formula	case	theory	remark	total energy with respect to the rutile phase [meV per formula unit]
brookite TiO2 with 6 Ge for Ti in 8 formula units	one quasi-random cell, stress-free	HSE06 on r2SCAN+rVV10 geometries	the same calculation in r2SCAN+rVV10 missed its lab check; these methods wrongly put other TiO2 phases below rutile; the brookite cell's phonons weren't tested	96.0